Calculations on a Ga atom (bonded to 3 C, and to O of the surface) of intact adsorbed GaMe3 on bare monoclinic-phase HfO2 (001) substrate (coverage 0.95 per nm²) with HSE06 ΔSCF on r2SCAN+rVV10 geometries (remark: its lab check passed, but had no case like this; the surface is metastable, as it has a lower form; its calibration, in a metal, may not carry over) yield a core-level Ga 2p3/2 binding energy (from the vacuum level of the adsorbate-free surface, calibrated to one measured line) of 1122.13 eV. With DFT (r2SCAN), we obtain for GaAlAs2 (space group P-4m2) in which Zn replaces 6.25% of the Al atoms (6.8×10²⁰ cm⁻³) (ordered alloy, periodic array of neutral dopants, at the undoped r2SCAN lattice, no spin-orbit coupling) (remark: the same calculation in HSE06 missed its lab check) a rise of the absorption edge of 0.200 eV, an optical effective mass of the holes of 0.489 m_e and a unscreened plasma energy of 1.39 eV. Calculations on a perovskite cell of 8 BaZrO3 units with 2 of its zirconium atoms replaced by hafnium (one quasi-random cell, stress-free, space group Cmcm, pseudocubic axes a ≤ b ≤ c, single domain at 0 K and fixed strain) with DFT (PBEsol) (remark: the same calculation in r2SCAN+rVV10 missed its lab check; its symmetry isn't settled) yield a mean static permittivity of 52.2, a static permittivity along a of 52.5, a static permittivity along b of 52.1 and a static permittivity along c of 52.1. With hybrid DFT (HSE06), we obtain for Os on In's site in zinc-blende InP (space group F-43m) (net spin 0 μB at charge +1 and 1 μB at charge 0) (remark: such barriers missed their lab check, and real ones can be far lower) a Marcus capture barrier (electron capture at charge +1) of 0.04 eV, a classical capture barrier from the configuration-coordinate curves (hole capture at charge 0) of 1.13 eV and a Marcus capture barrier (hole capture at charge 0) of 0.97 eV. With hybrid DFT (HSE06), we obtain for a Si dangling bond (backed by three Si, a centre of the Pb family) near the interface of SiO2 on a Si(110) substrate (0.7 Å into the Si from interface 2, total charge 0, reaction: Si• + HF → Si-F + H) (remark: one path at one site in one model; an end point may not be fully relaxed; not checked against measurements) a reaction energy from separated reactants to separated products of 0.60 eV. With HSE06 on r2SCAN geometries, we obtain for an In atom (bonded to 5 O at 2.07 to 2.20 Å) (the higher in coupling of 2 such) in In2O3 in the amorphous phase (defect-free, quenched sample 6) (remark: such values missed their lab check, which had only other elements; a learned potential made the glass) a quadrupole coupling C_Q of ¹¹⁵In of -185 MHz. With PBEsol on rescaled r2SCAN geometries, we obtain for the bound Ar–vacancy pair, with the vacancy on the Al site, in CoAl (space group Pm-3m, no. 221) (Ar next to 8 Co and 6 Al) (remark: not checked against measurements; run without spin, though r2SCAN would give the crystal moments; the small cell strains the interstitial, raising its energy) a binding energy of interstitial Ar to the vacancy (positive if they attract, without zero-point energy) of 6.70 eV and a binding energy of interstitial Ar to the vacancy (positive if they attract, with zero-point energy from r2SCAN) of 6.73 eV. With r2SCAN on r2SCAN+rVV10 geometries, we obtain for the reaction Hf-O + CH3OH → Hf-OCH3 + H-O of one molecule with one Hf-O bond in amorphous HfSiO4 (at one 1.87 Å bond picked for a low product, with the attacked Hf bonded to 6 O, and the leaving O to 2 Hf at an angle of 149° to the bond) (remark: the same calculation in r2SCAN+rVV10 missed its lab check on reaction energies; a learned potential made the glass; other bonds change too; the search is unsure in glasses with a metal; the attacked bond doesn't fully break) a reaction energy (from the free gas and the empty glass, negative if favourable) of -1.02 eV. With r2SCAN ΔSCF on r2SCAN+rVV10 geometries, we obtain for a surface W atom (bonded to 10 W, and to I of the adsorbate; level with the adsorbate-free surface's top heavy atom; one of 6 alike) beside reacted TiI4 (split into I3Ti (on W) and I (on W)) on bare W(110) (coverage 0.88 per nm²) (remark: its lab check passed, but had no case like this; other products may be lower) a core-level W 4f7/2 binding energy (from the Fermi level, calibrated to one measured line) of 31.17 eV, a core-level W 4f7/2 binding-energy shift (relative to the substrate's own line) of -0.22 eV, an initial-state part of the W 4f7/2 shift (relative to the substrate's own line) of -0.06 eV and a final-state (screening) part of the W 4f7/2 shift (relative to the substrate's own line) of -0.16 eV. With r2SCAN molecular dynamics, we obtain for the recoil ejection of TiF2 from the surface of initially bare TiN(100), then modified (N replaced by 3 F: 1.4 per nm²) (kick along the outward normal to the group TiF2 as a whole with ligands that it shared with its neighbours, which has 4 Ti-N and 4 F-Ti bonds to the surface and whose Ti lies 1.79 Å below the highest atom, 0.71 nm² cell at 0 K, one trajectory after a recoil of 9.158 eV) a gain in potential energy (at 13.09 fs) of 1.11 eV, a gain in potential energy (at 23.87 fs) of 2.41 eV, a gain in potential energy (at 40.28 fs) of 4.03 eV, a gain in potential energy (at 59.06 fs) of 5.38 eV, a gain in potential energy (at 81.52 fs) of 6.38 eV and a gain in potential energy (at 106.78 fs) of 6.59 eV. With LAK on r2SCAN geometries, we obtain for an O atom (bonded to 1 In and 3 Zn; 3.43 Å from the defect) at an O vacancy with one H 2.4 Å away (charge -1; as H on metal; the missing O was bonded to 2 In and 2 Zn; the metals nearest to the vacant site are In at 1.8 Å, Zn at 2.2 Å, In at 2.4 Å, Zn at 2.4 Å and Zn at 3.5 Å) in amorphous In-Zn oxide (In:Zn = 1:2) (remark: such values missed their lab check; a learned potential made the glass; it may ionize in a larger cell; metals trap two of the electrons, and in HSE06 such forms are almost never as stable as charge +1) a quadrupole coupling C_Q of ¹⁷O of 1.76 MHz. With DD-PBE0 on HSE06 geometries, we obtain for Sn on P's site in zinc-blende GaP (space group F-43m) (charge 0, spin 1/2, about C1 symmetry, nucleus: Ga with 3 P at 2.33 to 2.34 Å and 1 Sn at 2.66 Å, 2.66 Å from the atom with the most spin) a net spin on the atom (in its Voronoi cell) of 0.173 electrons. With r2SCAN+rVV10//rev-vdW-DF2, we obtain for the reaction HCOOH* → COOH* + H* on Ru(10-15) precovered with 2.2 TMM per nm² (1.35 nm² cell, tmm: trimethylenemethane) (remark: not checked against measurements; the layer rearranges into a lower form than its reference; an adsorbed state may be short-lived; the layer has a lower arrangement that the search missed; the search may have missed a lower arrangement of the layer) a reaction energy (each species adsorbed separately) of -0.50 eV. Calculations on an extra Ge atom in hydrogenated amorphous silicon carbide (SiC:H) with 42% H (Fermi level at mid-gap) with DFT (r2SCAN) (remark: not checked against measurements; the glass is a bond-switching model; no lower charge was tried) yield a most stable charge state of 0.00 e. With HSE06 on r2SCAN geometries, we obtain for an O atom (bonded to 3 In; 3.33 Å from the defect) at interstitial H (charge -1; as H on metal; nearest metals In at 1.8 Å, In at 2.1 Å, In at 2.8 Å, In at 2.9 Å and In at 3.5 Å) in amorphous In-Ga oxide (In:Ga = 3:1) (remark: such values missed their lab check; a learned potential made the glass; usually not the lowest form at this charge) a quadrupole coupling C_Q of ¹⁷O of 5.06 MHz. Calculations on an O atom (bonded to 1 In and 2 Ga; 3.21 Å from the defect) at interstitial H (charge -1; as a hydroxyl; nearest metals Ga at 2.4 Å, Zn at 2.5 Å, Ga at 2.8 Å, In at 2.8 Å and Zn at 3.0 Å) in amorphous mixed oxide of indium, gallium and zinc in the atomic proportions 1:4:1 with LAK on r2SCAN geometries (remark: such values missed their lab check; a learned potential made the glass; metals trap two of the electrons, and in HSE06 such forms are almost never as stable as charge +1) yield a quadrupole coupling C_Q of ¹⁷O of 4.83 MHz. Calculations on the step AlH(CH3)2Cl* → AlH(CH3)Cl* + CH3* on the θ phase of CuAl2, (101) facet, Al/Cu-terminated with harmonic transition-state theory on RPBE//rev-vdW-DF2 (remark: the barrier may be far too high, as the path may not begin at the reactant's lowest pose) yield a log10 of the backward rate constant in s⁻¹ (300 °C, per site at unit coverages) of 4.5. Calculations on a freestanding [100]-oriented nanowire, 0.83 nm in diameter, of ZrSi2 (space group Cmcm, no. 63) (12 atoms per repeat, as Zr4Si8) with DFT (r2SCAN) (remark: partly reconstructed from the ideal cut) yield a mean change in bond length on relaxing from the ideal cut of 3.3 % and a largest distance between nuclei across the wire of 7.5 Å. Calculations on the reaction Zr* + F* + NH3(g) → Zr(NH2)* + HF(g) at a top Zr atom (originally bonded to 6 F; already out on the surface, 6.4 Å from its lattice site) on fluorinated monoclinic ZrO2(-111) surface at a F coverage of 18.0 nm⁻² (in a rebuilt form of the surface, 1.33 nm² cell) with r2SCAN+rVV10 (remark: not checked against measurements; includes a rearrangement of the surface; the surface has many rebuilt forms, and lower ones may exist; the surface is metastable, as it has a lower form) yield a reaction energy of the ligand's uptake of 0.76 eV. With r2SCAN+rVV10, we obtain for the etch step (*Ge)2(*GeH)Si(OH) + HF(g) + HF(g) → (*Ge)(*GeH)SiF(OH) + *GeH + HF(g) (HF breaking the Si-Ge back bond, with a second HF as the proton's relay) on Si0.5Ge0.5(100), with OH on each dimer's Si and H on its Ge, on alternate sides of the row (at the Si that starts bonded to O at 1.66, Ge at 2.39, Ge at 2.39 and Ge at 2.46 Å, whose 2.39 Å bond breaks, 1.22 nm² cell) (remark: one random arrangement of the alloy) a change in the cell's outward dipole (after the step, with any gaseous product gone, from the surface before the step) of -0.11 e Å. With DFT (PBEsol), we obtain for the band of the Si-N stretch of NH2 bonded to Si (mixed with the bend of NH bonded to two Si; motion of the slab's own bonds; 2 modes per cell) at the reacting site after the step N-HfCl3* + NH3 → N-HfCl2(NH2)* + HCl (earlier: HfCl4 binds at N-H and loses Cl as HCl) on β-Si3N4(0001) with 6.0 NH2 and 6.0 NH per nm² (1.5 nm² cell) (remark: not checked against measurements; the product may have lower forms) an infrared intensity (per cell, field normal to the surface) of 1.5 km/mol. Calculations on the Si-C bond-breaking step in wet etching of low-k SiCOH (modeled by the Si(CH3)(OH)2-CH3 cluster) by aqueous OH⁻ (3 further explicit waters, etchant at 1 mol/L, associative path) with LC-ωPBE-D3(BJ)/SMD//B3LYP-D4 (remark: this method missed its lab check) yield a Gibbs energy of the reactant complex relative to the separated reactants (25 °C) of 2.7 kJ/mol, a Gibbs energy of the first transition state relative to the separated reactants (Si-O forms, 25 °C) of 73.8 kJ/mol, a Gibbs energy of the intermediate relative to the separated reactants (adduct, 25 °C) of 64.5 kJ/mol, a Gibbs energy of the second transition state relative to the separated reactants (Si-C breaks and H transfer, 25 °C) of 151.5 kJ/mol and a Gibbs energy of the product complex relative to the separated reactants (25 °C) of -87.0 kJ/mol. With r2SCAN+rVV10, we obtain for polar orthorhombic (Pca21) HfO2 with Gd on 12.5% of the cation sites and F on 6.25% of the anion sites (stress-free, one quasi-random Hf28Gd4O60F4 cell, uniform polarization reversal with the polar and spacer layers swapping roles) (remark: not checked against measurements) an energy of the reversed state relative to the start, with the dopants left in place of 71.1 meV per formula unit and a spontaneous polarization (half the charge switched along c) of 49.0 μC/cm². Calculations on a recoiling Ga atom in InGaAs2 (CuAu-ordered zinc blende structure, bonded to 4 As, 144-atom cell at 0 K, kicked along [-0.41 -1 -0.02], 41° from pointing at a bonded neighbour, on a line that passes 1.3 Å from the As atom 4.7 Å ahead, one trajectory after a recoil of 24.8 eV) with r2SCAN molecular dynamics yield a potential energy over the perfect crystal's (at 58.98 fs) of 9.29 eV, a potential energy over the perfect crystal's (at 88.17 fs) of 10.18 eV, a potential energy over the perfect crystal's (at 131.69 fs) of 15.37 eV, a potential energy over the perfect crystal's (at 199.23 fs) of 18.17 eV, a potential energy over the perfect crystal's (at 292.18 fs) of 16.31 eV and a potential energy over the perfect crystal's (at 438.83 fs) of 14.52 eV.